formula, system, functional, remark, result
the 180° domain wall on (010) in polar orthorhombic (Pca21) HfO2, "with the tetragonal pattern reversed and the polar layers shifted by half a cell, at +1% biaxial strain across the polar axis", r2SCAN meta-GGA, not checked against measurements; the cell's two walls differ, σDW 371.4 mJ/m²
180° DW on (010) in o-ZrO2 (Pca21), with the tetragonal pattern kept and the polar layers in register, r²SCAN+rVV10, not checked against measurements, "σDW 309.4 mJ/m²; coherent domain-wall motion barrier per step, with O kept in its cation tetrahedron 28.8 mJ/m²; E_crit for rigid DW motion (0 K, O remaining in its cation tetrahedron) 1.9 MV/cm; ΔP across the wall (O staying in its cation tetrahedron) 107.4 μC/cm2; expansion perpendicular to the domain wall 8 pm"